Calculated properties

1. adsorbate-free Mo(110), surface Mo atom (bonded to 10 Mo, and to C of the adsorbate; 0.1 Å above the adsorbate-free surface's top heavy atom; one of 2 alike) beside intact adsorbed C2H2, at a coverage of 0.89/nm²: RPBE ΔSCF on r²SCAN+rVV10 geometries core-level Mo 3d5/2 binding energy (from the Fermi level, calibrated to one measured line) 227.77 eV, core-level Mo 3d5/2 binding-energy shift (relative to the substrate's own line) -0.12 eV